DFT results

isolated neutral Y–Y atom pair, lowest electronic state found, spin-unrestricted | scalar-relativistic r2SCAN | net unpaired electron count at an internuclear distance of 0.7 Å 2 | net unpaired electron count at an internuclear distance of 0.8 Å 2 | net unpaired electron count at an internuclear distance of 0.9 Å 2 | net unpaired electron count at an internuclear distance of 1 Å 2 | net unpaired electron count at an internuclear distance of 1.1 Å 0.00 | net unpaired electron count at an internuclear distance of 1.2 Å 4
neutral F atom interacting with a neutral Ar atom in vacuum, lowest electronic state found, spin-unrestricted | scalar-relativistic CCSD(T) (remark: unlike r2SCAN's) | net unpaired electron count at an internuclear distance of 0.1 Å 3 | net unpaired electron count at an internuclear distance of 0.2 Å 1
an isolated pair of neutral Xe and Cs atoms, lowest electronic state found, spin-unrestricted | scalar-relativistic PBE0 (remark: unlike r2SCAN's) | net unpaired electron count at an internuclear distance of 0.8 Å 7 | net unpaired electron count at an internuclear distance of 1.1 Å 1
neutral N atom interacting with a neutral Kr atom in vacuum, lowest electronic state found, spin-unrestricted | scalar-relativistic CCSD(T) (remark: unlike r2SCAN's) | net unpaired electron count at an internuclear distance of 0.3 Å 3
an isolated pair of neutral Cl and Tc atoms, lowest electronic state found, spin-unrestricted | scalar-relativistic r2SCAN | net unpaired electron count at an internuclear distance of 2 Å 4
neutral S atom interacting with a neutral Mn atom in vacuum, lowest electronic state found, spin-unrestricted | scalar-relativistic r2SCAN | net unpaired electron count at an internuclear distance of 0.2 Å 1 | net unpaired electron count at an internuclear distance of 0.25 Å 1 | net unpaired electron count at an internuclear distance of 0.3 Å 1 | net unpaired electron count at an internuclear distance of 0.35 Å 1 | net unpaired electron count at an internuclear distance of 0.4 Å 3 | net unpaired electron count at an internuclear distance of 0.45 Å 3
neutral P atom interacting with a neutral Sr atom in vacuum, lowest electronic state found, spin-unrestricted | scalar-relativistic Hartree-Fock (remark: unlike r2SCAN's) | net unpaired electron count at an internuclear distance of 0.6 Å 3 | net unpaired electron count at an internuclear distance of 0.9 Å 3
neutral N atom interacting with a neutral O atom in vacuum, lowest electronic state found, spin-unrestricted | scalar-relativistic r2SCAN | net unpaired electron count at an internuclear distance of 0.05 Å 1 | net unpaired electron count at an internuclear distance of 0.07 Å 1 | net unpaired electron count at an internuclear distance of 0.1 Å 1 | net unpaired electron count at an internuclear distance of 0.125 Å 1 | net unpaired electron count at an internuclear distance of 0.15 Å 3 | net unpaired electron count at an internuclear distance of 0.2 Å 3
neutral K atom interacting with a neutral Ag atom in vacuum, lowest electronic state found, spin-unrestricted | scalar-relativistic MP2 (remark: unlike r2SCAN's) | net unpaired electron count at an internuclear distance of 0.4 Å 2 | net unpaired electron count at an internuclear distance of 0.45 Å 2
neutral Cl atom interacting with a neutral Ar atom in vacuum, lowest electronic state found, spin-unrestricted | scalar-relativistic r2SCAN | net unpaired electron count at an internuclear distance of 0.45 Å 1 | net unpaired electron count at an internuclear distance of 0.5 Å 1 | net unpaired electron count at an internuclear distance of 0.6 Å 1 | net unpaired electron count at an internuclear distance of 0.7 Å 3 | net unpaired electron count at an internuclear distance of 0.8 Å 1 | net unpaired electron count at an internuclear distance of 0.9 Å 1
neutral Al atom interacting with a neutral Se atom in vacuum, lowest electronic state found, spin-unrestricted | scalar-relativistic ωB97M-V (remark: unlike r2SCAN's) | net unpaired electron count at an internuclear distance of 0.3 Å 1 | net unpaired electron count at an internuclear distance of 0.35 Å 1
neutral Sn atom interacting with a neutral Bi atom in vacuum, lowest electronic state found, spin-unrestricted | scalar-relativistic r2SCAN (remark: spin-contaminated, so the true ground state's may differ) | net unpaired electron count at an internuclear distance of 0.9 Å 1
neutral Ti atom interacting with a neutral Se atom in vacuum, lowest electronic state found, spin-unrestricted | scalar-relativistic r2SCAN | net unpaired electron count at an internuclear distance of 1.2 Å 4 | net unpaired electron count at an internuclear distance of 1.3 Å 4 | net unpaired electron count at an internuclear distance of 1.4 Å 2 | net unpaired electron count at an internuclear distance of 1.5 Å 2 | net unpaired electron count at an internuclear distance of 1.6 Å 2 | net unpaired electron count at an internuclear distance of 1.8 Å 2
neutral Br atom interacting with a neutral Rb atom in vacuum, lowest electronic state found, spin-unrestricted | scalar-relativistic r2SCAN | net unpaired electron count at an internuclear distance of 1.4 Å 0.00 | net unpaired electron count at an internuclear distance of 1.5 Å 2 | net unpaired electron count at an internuclear distance of 1.6 Å 2 | net unpaired electron count at an internuclear distance of 1.8 Å 0.00 | net unpaired electron count at an internuclear distance of 2 Å 0.00 | net unpaired electron count at an internuclear distance of 2.2 Å 0.00
neutral Se atom interacting with a neutral Ba atom in vacuum, lowest electronic state found, spin-unrestricted | scalar-relativistic r2SCAN | net unpaired electron count at an internuclear distance of 2.4 Å 0.00
neutral Kr atom interacting with a neutral Hg atom in vacuum, lowest electronic state found, spin-unrestricted | scalar-relativistic r2SCAN | net unpaired electron count at an internuclear distance of 2.6 Å 0.00 | net unpaired electron count at an internuclear distance of 2.8 Å 0.00 | net unpaired electron count at an internuclear distance of 3 Å 0.00 | net unpaired electron count at an internuclear distance of 3.25 Å 0.00 | net unpaired electron count at an internuclear distance of 3.5 Å 0.00
neutral Ca atom interacting with a neutral Cu atom in vacuum, lowest electronic state found, spin-unrestricted | scalar-relativistic r2SCAN | net unpaired electron count at an internuclear distance of 0.2 Å 5 | net unpaired electron count at an internuclear distance of 0.25 Å 1 | net unpaired electron count at an internuclear distance of 0.3 Å 1 | net unpaired electron count at an internuclear distance of 0.35 Å 1 | net unpaired electron count at an internuclear distance of 0.4 Å 1 | net unpaired electron count at an internuclear distance of 0.45 Å 1
neutral He atom interacting with a neutral Y atom in vacuum, lowest electronic state found, spin-unrestricted | scalar-relativistic PBE0 (remark: unlike r2SCAN's) | net unpaired electron count at an internuclear distance of 0.125 Å 3 | net unpaired electron count at an internuclear distance of 0.2 Å 3 | net unpaired electron count at an internuclear distance of 0.25 Å 3 | net unpaired electron count at an internuclear distance of 0.8 Å 1 | net unpaired electron count at an internuclear distance of 0.9 Å 1
neutral Li atom interacting with a neutral Cs atom in vacuum, lowest electronic state found, spin-unrestricted | scalar-relativistic Hartree-Fock (remark: unlike r2SCAN's) | net unpaired electron count at an internuclear distance of 2.2 Å 2 | net unpaired electron count at an internuclear distance of 2.4 Å 2
neutral Al atom interacting with a neutral Si atom in vacuum, lowest electronic state found, spin-unrestricted | scalar-relativistic Hartree-Fock (remark: unlike r2SCAN's) | net unpaired electron count at an internuclear distance of 0.125 Å 1 | net unpaired electron count at an internuclear distance of 1.8 Å 3
neutral Be atom interacting with a neutral Al atom in vacuum, lowest electronic state found, spin-unrestricted | scalar-relativistic r2SCAN | net unpaired electron count at an internuclear distance of 0.6 Å 3 | net unpaired electron count at an internuclear distance of 0.7 Å 3 | net unpaired electron count at an internuclear distance of 0.8 Å 3 | net unpaired electron count at an internuclear distance of 0.9 Å 3 | net unpaired electron count at an internuclear distance of 1 Å 3 | net unpaired electron count at an internuclear distance of 1.1 Å 3
neutral Te atom interacting with a neutral Re atom in vacuum, lowest electronic state found, spin-unrestricted | scalar-relativistic Hartree-Fock (remark: unlike r2SCAN's) | net unpaired electron count at an internuclear distance of 0.5 Å 3 | net unpaired electron count at an internuclear distance of 1 Å 3 | net unpaired electron count at an internuclear distance of 1.1 Å 3 | net unpaired electron count at an internuclear distance of 1.2 Å 3 | net unpaired electron count at an internuclear distance of 1.4 Å 5 | net unpaired electron count at an internuclear distance of 1.5 Å 5
neutral Nb atom interacting with a neutral Tl atom in vacuum, lowest electronic state found, spin-unrestricted | scalar-relativistic PBE0 (remark: unlike r2SCAN's) | net unpaired electron count at an internuclear distance of 0.45 Å 4
neutral Sc atom interacting with a neutral Rb atom in vacuum, lowest electronic state found, spin-unrestricted | scalar-relativistic r2SCAN | net unpaired electron count at an internuclear distance of 2.2 Å 2 | net unpaired electron count at an internuclear distance of 2.4 Å 2 | net unpaired electron count at an internuclear distance of 2.6 Å 2 | net unpaired electron count at an internuclear distance of 2.8 Å 2 | net unpaired electron count at an internuclear distance of 3 Å 2
neutral Re atom interacting with a neutral Pb atom in vacuum, lowest electronic state found, spin-unrestricted | scalar-relativistic r2SCAN | net unpaired electron count at an internuclear distance of 0.5 Å 1 | net unpaired electron count at an internuclear distance of 0.6 Å 1 | net unpaired electron count at an internuclear distance of 0.7 Å 1 | net unpaired electron count at an internuclear distance of 0.8 Å 1 | net unpaired electron count at an internuclear distance of 0.9 Å 1 | net unpaired electron count at an internuclear distance of 1 Å 1
an isolated pair of neutral Te and Ir atoms, lowest electronic state found, spin-unrestricted | scalar-relativistic PBE0 (remark: unlike r2SCAN's) | net unpaired electron count at an internuclear distance of 0.6 Å 3
an isolated pair of neutral Mn and Ir atoms, lowest electronic state found, spin-unrestricted | scalar-relativistic r2SCAN | net unpaired electron count at an internuclear distance of 1.3 Å 2 | net unpaired electron count at an internuclear distance of 1.4 Å 2 | net unpaired electron count at an internuclear distance of 1.5 Å 2 | net unpaired electron count at an internuclear distance of 1.6 Å 4 | net unpaired electron count at an internuclear distance of 1.8 Å 4 | net unpaired electron count at an internuclear distance of 2 Å 6
an isolated pair of neutral Na and Nb atoms, lowest electronic state found, spin-unrestricted | scalar-relativistic CCSD(T) (remark: less sure, as one determinant describes the pair poorly; unlike r2SCAN's) | net unpaired electron count at an internuclear distance of 2 Å 4 | net unpaired electron count at an internuclear distance of 2.2 Å 4 | net unpaired electron count at an internuclear distance of 2.4 Å 4
neutral Sc atom interacting with a neutral Ba atom in vacuum, lowest electronic state found, spin-unrestricted | scalar-relativistic r2SCAN (remark: spin-contaminated, so the true ground state's may differ) | net unpaired electron count at an internuclear distance of 0.4 Å 1
neutral Cr atom interacting with a neutral Nb atom in vacuum, lowest electronic state found, spin-unrestricted | scalar-relativistic LDA (remark: unlike r2SCAN's) | net unpaired electron count at an internuclear distance of 0.4 Å 1
neutral Sn atom interacting with a neutral La atom in vacuum, lowest electronic state found, spin-unrestricted | scalar-relativistic ωB97M-V (remark: unlike r2SCAN's) | net unpaired electron count at an internuclear distance of 0.6 Å 5
neutral K atom interacting with a neutral Te atom in vacuum, lowest electronic state found, spin-unrestricted | scalar-relativistic CCSD(T) (remark: unlike r2SCAN's) | net unpaired electron count at an internuclear distance of 0.25 Å 3